DFT results

r²SCAN+rVV10 gives Ba2(C2HO4)2(C2O4)·2H2O in P21/c a bulk elastic modulus of 32 GPa.
DFT (r2SCAN) predicts that Ca3Ge in Cmcm has a bulk elastic modulus of 28 GPa.
DFT (r2SCAN) gives ZrTi2Pd4P4 in Pm a bulk elastic modulus of 154 GPa.
r²SCAN+U+rVV10 predicts that FeAs4F18 in P21/c has a bulk elastic modulus of 19 GPa.